Q: What does r2SCAN give for Fe3Ga (Pm-3n)?
A: The absorption cross section per unit volume of a small sphere in water from 400 to 700 nm is 17 μm²/μm³ and the absorption cross section per unit volume of a small sphere in water from 700 to 1350 nm is 5.3 μm²/μm³.